Within r2SCAN, ZrAu3 (No. 59) is found to have a mean Bader charge (Zr) of 1.89 e and a mean Bader charge (Au) of -0.63 e.
LuRhZn4 (F-43m) was studied in r2SCAN, where its nearest neighbours (Zn–Zn) equals 2.49 Å, its nearest neighbours (Rh–Zn) equals 2.94 Å and its nearest neighbours (Lu–Zn) equals 2.95 Å.